PBE0-D3(BJ) run on gaseous Be(OiPr)2 finished: central-atom-to-ligand Be-O distance = 1.415 angstrom, q_IAO of the central Be = 1.65 e, Bader charge of the central Be atom = 1.72 e